TASK on r²SCAN geometries predicts that molybdenum-doped rutile GeO2 (P42/mnm), 2.08% Ge-site substitution, 7.5×10²⁰ cm⁻³ (periodic dopants in charge state q = 0, undoped lattice parameters from r2SCAN, w/o SOC) (remark: not checked against measurements) has a centroid of the lowest minority-spin Mo d-derived conduction-band level above the VBM of 4.29 eV, a lowest minority-spin conduction-band Mo d level, bottom relative to E_VBM of 4.15 eV, a top of the lowest Mo d level for minority spin inside the conduction band, VBM-referenced of 4.40 eV, a filling fraction of the lowest-lying minority-spin Mo d state in the conduction band of 0.0 % and a molybdenum share of the lowest minority-spin Mo d band in the conduction band of 80 %.